DFT results

We ran r2SCAN+rVV10 on the (100) surface of Hg2CdTeSe2 (Cmc21) and found that its surface energy per unit area is 0.26 J m-2. When alpha-BaTi(PO4)2(101) is calculated with r²SCAN, the surface energy per unit area is 0.64 J m-2. We ran r2SCAN+rVV10 on the (21-31) surface of SnGe3Te4 (R3m) and found that its surface energy per unit area is 0.42 J m-2. When monoclinic Ca3AlN3(100) (P21/c) is calculated with r²SCAN, the surface energy per unit area is 1.03 J m-2. We ran r²SCAN on tetragonal MnPd5Zn2(114) (I4/mmm) and found that its surface energy per unit area is 1.46 J m-2. When α-gallium(III) nitride(10-10) is calculated with r²SCAN, the surface energy per unit area is 1.87 J m-2. When orthorhombic Cu2ZnSe2S(310) (Cmc21) is calculated with r²SCAN, the surface energy per unit area is 0.41 J m-2. We ran r2SCAN+rVV10 on hexagonal CaCuAs(11-24) (P63/mmc) and found that its surface energy per unit area is 1.10 J m-2.